crystal	space group	case	theory	result
Cs3Tl2GaO6	C2/m	-	HSE06	cell length a 5.918 Å; lattice parameter b 10.27 Å; cell length c 6.945 Å; theoretical density 7.981 g/cm3; mean distance to the closest neighbouring atom 2.348 Å; β angle of the conventional unit cell 106.4 deg
Y4Co2InGa3	Cm	-1.5% uniaxial strain along [010]	PBEsol	volume per atom 20 Å3/atom